Computed values

[r2SCAN+rVV10] nickel diselenide (NiSe2) (Pnma, #62): density = 6.57 g/cm³, energy above competing phases = 52 meV/atom, cohesive energy = 3.73 eV/atom, states at Fermi level = 0.42 per eV per atom; vs experiment: NiSe2 (Pa-3): density 6.7948 g/cm³ (300 K)
[r2SCAN+rVV10] HfO(C2O4) (I-4m2, #119): density = 5.24 g/cm³, energy above competing phases = 389 meV/atom, cohesive energy = 6.38 eV/atom